CsKSiF6 in F-43m by GGA-PBEsol (remark: doubtful) -> Poisson's ratio (Hill average) 0.310, transverse speed of sound in a polycrystal 1.615 km/s, elastic Debye temperature 207.4 K
rock-salt zirconium(III) nitride in Fm$\bar{3}$m, #225 by r2SCAN meta-GGA -> Poisson's ratio (Hill average) 0.251, longitudinal speed of sound in a polycrystal 8.091 km/s, transverse speed of sound in a polycrystal 4.666 km/s, elastic Debye temperature 672.6 K; vs measured: Poisson's ratio 0.25, Debye temperature 515 K (B1, calorimetric, computed per mole of metal atoms, not per mole of all atoms, low-temperature specific heat)
Ta3Sb in Pm-3n by r2SCAN meta-GGA -> Poisson's ratio (Hill average) 0.299, longitudinal speed of sound in a polycrystal 4.641 km/s, transverse speed of sound in a polycrystal 2.484 km/s, elastic Debye temperature 313.1 K
AgSe3 in Im-3m by PET-OMAD-S (machine-learned potential) -> Poisson's ratio (Hill average) 0.376, longitudinal speed of sound in a polycrystal 3.718 km/s, transverse speed of sound in a polycrystal 1.660 km/s, elastic Debye temperature 204.1 K
Nb3Au in Pm-3n by GGA-PBEsol -> Poisson's ratio (Hill average) 0.336, longitudinal speed of sound in a polycrystal 5.206 km/s, transverse speed of sound in a polycrystal 2.588 km/s, elastic Debye temperature 333.6 K; vs measured: Debye temperature 280 K (A15, calorimetric)
zinc-blende InP in F-43m by r2SCAN meta-GGA (remark: doubtful) -> Poisson's ratio (Hill average) 0.285, transverse speed of sound in a polycrystal 2.704 km/s, elastic Debye temperature 303.9 K; vs measured: Poisson's ratio 0.36, transverse speed of sound 3.1 km/s, Debye temperature 321 K
L12 LaPb$_{3}$ in Pm$\bar{3}$m, #221 by GGA-PBE -> Poisson's ratio (Hill average) 0.309, longitudinal speed of sound in a polycrystal 2.707 km/s, transverse speed of sound in a polycrystal 1.423 km/s, elastic Debye temperature 151.2 K
ordered In$_{0.25}$Ga$_{0.75}$Sb in P$\bar{4}$3m, #215 by PET-OMat-S (machine-learned potential) -> Poisson's ratio (Hill average) 0.256, Vickers hardness (empirical estimate) 3.736 GPa, longitudinal speed of sound in a polycrystal 3.764 km/s, transverse speed of sound in a polycrystal 2.156 km/s, elastic Debye temperature 225.5 K
zinc-blende GaP in F-43m by PBE+D3(BJ) -> Poisson's ratio (Hill average) 0.256, longitudinal speed of sound in a polycrystal 6.151 km/s, transverse speed of sound in a polycrystal 3.525 km/s, elastic Debye temperature 424.9 K; vs measured: Poisson's ratio 0.307 (zincblende), longitudinal speed of sound 6.32 km/s (298 K), transverse speed of sound 3.75 km/s, Debye temperature 446 K (sphalerite)
face-centered cubic metallic silver by GGA-PBE -> Poisson's ratio (Hill average) 0.355, longitudinal speed of sound in a polycrystal 3.722 km/s, transverse speed of sound in a polycrystal 1.764 km/s, elastic Debye temperature 225.7 K; vs measured: Poisson's ratio 0.37 (fcc, annealed), longitudinal speed of sound 3650 m/s (298 K), transverse speed of sound 1610 m/s (298 K), Debye temperature 215 K (fcc, 298 K)
Li$_{2}$CdCl$_{4}$ in Fd$\bar{3}$m, #227 by SevenNet-l3i5 (machine-learned potential) -> Poisson's ratio (Hill average) 0.337, longitudinal speed of sound in a polycrystal 3.942 km/s, transverse speed of sound in a polycrystal 1.954 km/s, elastic Debye temperature 231.1 K
CaMn$_{2}$Se$_{4}$ in Fd$\bar{3}$m, #227 by MACE-MPA-0 (machine-learned potential) (remark: not the ground state) -> Poisson's ratio (Hill average) 0.450